crystal  symmetry  system  method  magnetic moment [μB per atom]
Pd3Ni  P63/mmc  (0001) surface, 6.6 Å film  r2SCAN meta-GGA  0.5